Calculated properties

- amorphous mixed oxide of indium, gallium and zinc in the atomic proportions 1:4:1, O vacancy (charge +1; the missing O was bonded to 1 In and 2 Ga; nearest metals In at 1.6 Å, Ga at 2.6 Å, Ga at 3.1 Å, Zn at 3.3 Å and Ga at 3.4 Å): HSE06 hybrid DFT (remark: not checked against measurements; a learned potential made the glass) relative energy referenced to the average of the two adjacent charge states (if positive, not stable at any Fermi level) 0.75 eV
- dissociation of adsorbed Ta(HBr)NBr3 to adsorbed TaNBr3 and HBr on N-terminated ε-TaN(10-11): rev-vdW-DF2 (remark: this method missed its lab check; the saddle has no imaginary mode on a rigid slab) activation barrier relative to the adsorbed reactant 0.56 eV
- bare Ru(0001), reaction Hf(MeCp)2Me(OMe) → C14H19HfO* + H* (by C-H scission; Hf(MeCp)2Me(OMe) = methoxo(methyl)bis(methylcyclopentadienyl)hafnium) at a full inhibitor layer of bis(dimethylamino)dimethylsilane (bound by SiMe2(NMe2)2 → SiC6H17N2* + ½ H2; 1.9 per nm²), less one molecule per cell,, 1.57 nm² cell: r2SCAN+rVV10 C–H distance between the reacting atoms in the transition state 1.50 angstrom, H–Ru distance between the reacting atoms in the transition state 1.66 angstrom, C–Ru distance between the reacting atoms in the transition state 2.08 angstrom
- isolated slab with 8 metal-atom layers built from bulk P21/c ZrO2 in the (011) orientation, each face losing 3 O per 38 Å² and gaining 2 F for every O lost: r2SCAN+rVV10 (remark: not checked against measurements) average bond length d_avg of surface O coordinated to 3 metal atoms 2.09 angstrom, mean QTAIM charge of surface O with 3 nearest-neighbour cations -1.30 e
- Ba7Al13 intermetallic (space group No. 164), structure optimized with r2SCAN: LAK + Boltzmann transport with a constant mean free path (remark: not checked against measurements) transverse ordinary magnetoresistance Δρ/ρ_0 (three-axis mean, B × mean free path = 100 T·nm) 1.8 %, transverse ordinary magnetoresistance Δρ/ρ_0 (three-axis mean, B × mean free path = 1000 T·nm) 79 %, orbital Δρ/ρ (B ∥ I, three-axis average, Bℓ = 100 T nm) 0.47 %, orbital Δρ/ρ (B ∥ I, three-axis average, Bℓ = 1000 T nm) 6.6 %
- asymmetric 50.1° grain boundary (2 -3 0)/(-2 8 -7) (Σ39) in fluorite NiSi2: PBEsol + Landauer transport (remark: the same calculation in r2SCAN missed its lab check on pure metals' clean boundaries; a lower structure may exist; may depend on the cell's size; may not be converged) specific resistance 3.19 fΩ m², 1 − T̄ for electrons incident from the (2 -3 0) grain (T̄ = mean transmission probability) 64.8 %, 1 − T̄ for electrons incident from the (-2 8 -7) grain (T̄ = mean transmission probability) 65.3 %, ballistic Landauer conductance per unit area 0.2039 ×10¹⁵ S/m²
- amorphous In-Ga oxide (In:Ga = 1:5), Ga atom (bonded to 4 O; 3.18 Å from the defect) at an O vacancy (charge 0; the missing O was bonded to 3 Ga; nearest metals Ga at 1.5 Å, Ga at 1.8 Å, Ga at 2.1 Å, Ga at 3.2 Å and Ga at 3.5 Å): r2SCAN meta-GGA (remark: not checked against measurements; a learned potential made the glass; with the core hole its sign may differ) ΔE_B(Ga 1s, initial state) with respect to the pristine-film Ga average 0.19 eV, initial-state contribution to the Ga 1s binding energy shift, referenced to the same atom with no defect present -0.07 eV
- polar orthorhombic (Pca21) ZrO2 with Y on 12.5% of the cation sites, Ti on 6.25% of the cation sites and compensating vacancies on 3.12% of the O sites, stress-free, one quasi-random Zr26Y4Ti2O62 cell: r2SCAN meta-GGA (remark: not checked against measurements; the polar phase is strongly distorted) lattice parameter a 5.244 angstrom, cell parameter b 5.117 angstrom, unit-cell parameter c 5.125 angstrom
- reaction SeO2Br2(g) + e⁻ → SeO2Br⁺(g, rearranged) + Br⁻(g) + e⁻: CCSD(T)//ωB97X-D3(BJ) (remark: not checked against measurements) 0 K thermochemical limit for the reaction 7.18 eV
- reaction TiCpCl2* → TiCl2* + (Cp)* on Si-terminated C49-TiSi2(021) (axes a < c < b): r2SCAN+rVV10//rev-vdW-DF2 (remark: the same calculation in rev-vdW-DF2 missed its lab check; the surface itself rearranges; a much lower path may exist; DFT didn't follow the whole path) activation barrier relative to the adsorbed reactant 2.03 eV
- InGaZnO4 (space group P2/m), interstitial F next to interstitial H, Ga and Zn ordered in rows, charge +1, spin 1/2, about C1 symmetry, nucleus: O with 2 Ga at 1.81 to 2.07 Å and 1 Zn at 2.02 Å, 2.25 Å from the atom with the most spin: PBEsol on HSE06 geometries (remark: a lower, rearranged state exists) ¹⁷O A_iso -24.8 MHz, anisotropic part b of the ¹⁷O hyperfine interaction (A∥ = a_iso + 2b) -53.9 MHz, electric quadrupole interaction constant eQV_zz/h of O-17 -3.74 MHz, net unpaired spin inside the atomic Voronoi polyhedron 0.335 electrons
- 4H-carborundum, substitutional Fe impurity at the C site (FeC), 4H structure, C(k) site, net charge +2, spin 2S = 2, Fe off-center after relaxation, free-carrier scattering omitted, 1E20 defects/cc: r2SCAN + T-matrix and Boltzmann transport (remark: this method missed its lab check on dopants that give free carriers; the defect's scattering is probably a little low; leaves out scattering by the defect's spin or reorientation) mean inverse phonon lifetime at 2 THz from defect-induced force-constant changes alone 0.26 ns⁻¹, mean inverse phonon lifetime at 3 THz from defect-induced force-constant changes alone 1.5 ns⁻¹, mean inverse phonon lifetime at 4 THz from defect-induced force-constant changes alone 5.9 ns⁻¹, mean inverse phonon lifetime at 6 THz from defect-induced force-constant changes alone 130 ns⁻¹, mean inverse phonon lifetime at 8 THz from defect-induced force-constant changes alone 180 ns⁻¹, mean inverse phonon lifetime at 12 THz from defect-induced force-constant changes alone 130 ns⁻¹
- N on O's site in amorphous In-Ga-Zn oxide (In:Ga:Zn = 4:2:3), at an O site originally bonded to Zn at 1.94 Å, In at 2.12 Å, In at 2.24 Å, In at 2.28 Å: HSE06 hybrid DFT (remark: a learned potential made the glass; not checked against measurements, and a related check on crystals missed; a single hole may be bound too weakly; one site in one model) effective electron–electron correlation energy U -0.35 eV
- α-gallia, Cu interstitial (Cu_i): DD-RSH-CAM (remark: a further charge may be stable; a lower state may be missing; this method missed its lab check) most positive thermodynamically stable charge state 3 e, lowest stable charge state q 0.00 e
- gas-phase dissociation SiCpCl3⁺ → SiCl3⁺ + Cp: ωB97M-V//ωB97X-D3(BJ) (remark: not checked against measurements) energy of dissociation at 0 K 2.59 eV
- amorphous HfO2 with 6.7 OH per nm², C atom (bonded to H, C and N; one of 2 alike) of intact adsorbed 1,3-dimethylimidazol-2-ylidene, coverage 0.84 per nm²: r2SCAN+rVV10 (remark: one small patch, and a learned potential made the glass) bonded C–H distance 1.08 angstrom, C–C bond length 1.35 angstrom, bonded C–N distance 1.38 angstrom, height h above the top non-H atom of the adsorbate-free slab 0.8 angstrom